First-principles data

At the HISS level, a Ga dangling bond (backed by two As and one O) with Si in place of the Ga near the interface of Al2O3 on cation-terminated In0.5Ga0.5As(001) (0.3 Å into In₀.₅Ga₀.₅As from its cation-terminated (001) underside, which forms interface 2 with Al₂O₃) (remark: one site in one model; the same calculation in HSE06 missed its lab check) shows an ε(+2/+1) − E_VBM, In₀.₅Ga₀.₅As of 0.32 eV.